tetragonal SnVZr in I4/mmm
functional: PBEsol
bulk modulus K: 134 GPa

tetragonal Ag3Zr2 in P4/nmm, (100) biaxial strain, ε = -1%
functional: PBEsol
remark: without LO-TO splitting
ω_max(Γ): 221 cm-1

monoclinic AlIn3AsSb3 in Pm
functional: PBEsol
remark: without LO-TO splitting
ω_max(Γ): 305 cm-1

hexagonal Ga3Rh2PtSc3 in P-62m
functional: LDA
DOS within ~0.2 eV of E_F: 0.695 states/eV per atom

cubic RhV2 in Fd-3m
functional: LDA
DOS within ~0.2 eV of E_F: 0.506 states/eV per atom

monoclinic ZnAg2SiS2TeSe in Cm
functional: rVV10
remark: doubtful: it includes the strain energy of another functional's geometry
enthalpy of formation: -0.35 eV atom⁻¹

rhombohedral Al3Pt4La in R-3m, (11-20) biaxial strain, ε = +0.75%
functional: HSE06
remark: without LO-TO splitting
ω_max(Γ): 354 cm-1

tetragonal Pt5AgTa2 in P4/mmm
functional: HSE06
V/N: 15.6 A^3/atom

HfW2VC4 in P4/mmm
functional: PBEsol
elastic modulus C33: 746.6 GPa
elastic modulus C44: 177.1 GPa
polycrystalline Poisson's ratio ν (Hill average): 0.235
polycrystalline P-wave velocity: 6.935 km/s
transverse sound velocity v_t of the polycrystalline aggregate: 4.082 km/s
elastic Debye temperature θ_D: 618.3 K

cubic CuNb3N in Pm-3m, at the lattice parameters of Nb3AuN
functional: r²SCAN+D3(BJ)-ATM+SOC
DOS within ~0.2 eV of E_F: 0.872 states/eV per atom

triclinic LiS in P-1
functional: r2SCAN
V/N: 17.9 A^3/atom

tetragonal AlGa4AgTe8 in P-42m
functional: PBEsol
elastic modulus C33: 43.56 GPa
elastic modulus C44: 19.32 GPa
polycrystalline Poisson's ratio ν (Hill average): 0.281
polycrystalline P-wave velocity: 3.160 km/s
transverse sound velocity v_t of the polycrystalline aggregate: 1.745 km/s
elastic Debye temperature θ_D: 186.0 K